Crystal, Space group, Functional, Calculated E_gap [eV]
NpF4, C2/c, hybrid DFT (HSE06), 3.88